Calculated properties

Crystal	Space group	Method	Remark	Result
Mo1 Se4 W1	No. 187	PBE+D3(BJ)	without LO-TO splitting	top optical phonon 349 cm-1
Al2 Cu1 Ir1 Ni2	No. 115	TPSS	-	density of states within about 0.2 eV of the Fermi level 0.714 states/eV per atom